First-principles data

a free-standing (001) film of 6 cation layers cut from polar orthorhombic (Pca21) HfO2, polar axis c, with 1 × (O²⁻ added on the positive face and O²⁻ taken off on the negative face) per 26 Å² cell, faces named by its polarization as cut | r2SCAN on r2SCAN+rVV10 geometries (remark: not checked against measurements; the film left that phase as it relaxed, and what it became depends on the search) | surface excess energy per unit area relative to the parent crystal, averaged over both sides 1.569 J m⁻² | ΔE vs. bulk monoclinic (P21/c) 489.4 meV per cation | E_vac at the face with positive polarisation charge referenced to E_vac at the face with negative polarisation charge 0.00 eV
free-standing (100) slab of polar orthorhombic (Pca21) Hf0.5Zr0.5O2 with 8 cation layers, bare slab with optimized in-plane lattice, c as the polar axis, Hf planes alternating with Zr planes, areas and positive/negative faces defined as cut | HSE06 on r2SCAN+rVV10 geometries (remark: not checked against measurements; the film left that phase as it relaxed, and what it became depends on the search) | surface excess energy per unit area relative to the parent crystal, averaged over both sides 1.112 J m⁻² | ΔE vs. bulk monoclinic (P21/c) 287.7 meV per cation | E_vac at the face with positive polarisation charge referenced to E_vac at the face with negative polarisation charge 0.00 eV
unsupported (001) nanosheet comprising 8 cationic layers of t-ZrO2 (P42/nmc), indices w.r.t. 3.6×3.6×5.2 Å cell, O swapped for 2 F on both sides, 2× per side per 26 Å² | r2SCAN on r2SCAN+rVV10 geometries (remark: not checked against measurements; the film left that phase as it relaxed, and what it became depends on the search) | slab excess energy over the bulk crystal and isolated HF and H2O at 0 K, divided by the combined area of both faces -1.352 J m⁻² | E_form referenced to monoclinic P21/c bulk and free molecular HF and H2O at 0 K -192.8 meV per cation | substitution energy per O replaced with 2 F, relative to the clean slab, with HF as reactant and H2O as by-product (negative if exothermic) -2.208 eV | vacuum-level difference ΔE_vac between the two sides (absolute value) 0.01 eV
a free-standing (0001) film of 6 cation layers cut from wurtzite (P63mc) AlN, 2×2 cell, with 4 × (NH2⁻ added on the positive face and H⁺ added on the negative face) per 33 Å² cell | PBEsol on r2SCAN+rVV10 geometries (remark: not checked against measurements; unsure, as the film's gap is nearly or fully closed in r2SCAN+rVV10; includes the effect of the field from its faces' net charge) | slab energy in excess of the bulk crystal and free NH3 at 0 K, divided by the total area of both surfaces 0.851 J m⁻² | energy with respect to bulk wurtzite (P63mc) and gas-phase NH3 at 0 K 147.4 meV per cation | reaction energy ΔE per +/− charge pair deposited on the surfaces of the adsorbate-free slab, with NH3 as reactant (negative if downhill) -2.872 eV